{"compound": "Pd3Pt3Ge8", "space_group": "Pm", "system": "Pm-ordered, unlike-pair fraction 50%", "method": "DFT-PBEsol", "mean atomic volume [Å^3/atom]": 17.3}
{"compound": "Sc3VRu4", "space_group": "R-3m", "system": "+0.75% (0001) biaxial strain", "method": "PET-OMat-S (machine-learned potential)", "mean atomic volume [Å^3/atom]": 15.8}